With MACE-MPA-0 (machine-learned potential), we obtain for ordered Al0.4In0.4Ga0.2N (R-3m, rhombohedral) an elastic stiffness constant C44 of 100.9 GPa, a ν_H of 0.279, a longitudinal acoustic velocity (polycrystalline average) of 7.245 km/s, a S-wave velocity of the polycrystalline material of 4.015 km/s and a Debye temperature from elastic constants of 607.5 K.
With DFT (PBEsol), we obtain for HgZnSe2 (P3m1) an elastic stiffness constant C44 of 16.28 GPa, a ν_H of 0.350, a longitudinal acoustic velocity (polycrystalline average) of 3.416 km/s, a S-wave velocity of the polycrystalline material of 1.639 km/s and a Debye temperature from elastic constants of 186.4 K.
Calculations on Zn4BeS5 (R3m, rhombohedral) with PET-OMAD-S (machine-learned potential) yield an elastic stiffness constant C44 of 32.25 GPa, a ν_H of 0.300, a longitudinal acoustic velocity (polycrystalline average) of 5.692 km/s, a S-wave velocity of the polycrystalline material of 3.045 km/s and a Debye temperature from elastic constants of 384.8 K.
Calculations on ordered Zr1.5Ti0.5BiP (P3m1, trigonal) with SevenNet-l3i5 (machine-learned potential) yield an elastic stiffness constant C44 of 57.96 GPa, a ν_H of 0.322, a longitudinal acoustic velocity (polycrystalline average) of 4.524 km/s, a S-wave velocity of the polycrystalline material of 2.320 km/s and a Debye temperature from elastic constants of 277.8 K.
Calculations on RhBiF6 (R-3, rhombohedral) with SevenNet-0 (machine-learned potential) yield an elastic stiffness constant C44 of 29.27 GPa, a ν_H of 0.134, a longitudinal acoustic velocity (polycrystalline average) of 2.825 km/s, a S-wave velocity of the polycrystalline material of 1.836 km/s and a Debye temperature from elastic constants of 237.2 K.
Calculations on Pd2AgSb (Fm-3m) with DFT (PBEsol) yield an elastic stiffness constant C44 of 53.95 GPa, a direction-averaged Drude plasma frequency of 6.188 eV, a direction-averaged resistivity scaling figure of merit (ρ_0λ) of 10.92 10⁻¹⁶ Ω m² and a ν_H of 0.419.
Calculations on CuSiP2 (I-42d, tetragonal) with PET-MAD-S 1.6 (machine-learned potential) yield an elastic stiffness constant C44 of 32.06 GPa, a ν_H of 0.372, a longitudinal acoustic velocity (polycrystalline average) of 5.951 km/s, a S-wave velocity of the polycrystalline material of 2.690 km/s and a Debye temperature from elastic constants of 346.8 K.
Calculations on RbBrF2 (P6_3/mmc, hexagonal) with HISS yield an elastic stiffness constant C44 of -0.28 GPa.
With r2SCAN meta-GGA, we obtain for TaAu3S4 (P-43m, cubic) an elastic stiffness constant C44 of 13.47 GPa, a ν_H of 0.286, a longitudinal acoustic velocity (polycrystalline average) of 2.941 km/s, a S-wave velocity of the polycrystalline material of 1.609 km/s and a Debye temperature from elastic constants of 180.1 K.
With HISS, we obtain for GaZnNiRu (F-43m, cubic) an elastic stiffness constant C44 of 119.3 GPa, a ν_H of 0.290, a longitudinal acoustic velocity (polycrystalline average) of 5.849 km/s, a S-wave velocity of the polycrystalline material of 3.180 km/s and a Debye temperature from elastic constants of 455.6 K.
Calculations on FrLuTe2 (P63/mmc) with PET-MAD-S 1.6+D3(BJ) (machine-learned potential) yield an elastic stiffness constant C44 of 17.14 GPa, a ν_H of 0.245, a longitudinal acoustic velocity (polycrystalline average) of 2.748 km/s, a S-wave velocity of the polycrystalline material of 1.598 km/s and a Debye temperature from elastic constants of 157.1 K.
Calculations on Zn4Hg2SeTe5 (P3m1, trigonal) with DFT (PBEsol) yield an elastic stiffness constant C44 of 16.25 GPa, a ν_H of 0.323, a longitudinal acoustic velocity (polycrystalline average) of 3.350 km/s, a S-wave velocity of the polycrystalline material of 1.714 km/s and a Debye temperature from elastic constants of 185.8 K.